Computed values

Compound, Symmetry, System, Theory, Result
KNa5As2, Immm, -, DFT-PBEsol, lowest optical-branch frequency at the BZ center (negative for an imaginary mode) 50.65 cm-1
CoRuIrMgC, Pmmm, -, DFT (r2SCAN), formation enthalpy -0.02 eV/atom
Pb2SeS, P4/mmm, biaxially strained by -0.75% in the (001) plane, DFT (r2SCAN), lattice strain perpendicular to the (001) planes 0.178 %
TiNb2Ru4Al, R-3m, -, hybrid DFT (HSE06), lowest optical-branch frequency at the BZ center (negative for an imaginary mode) 140.4 cm-1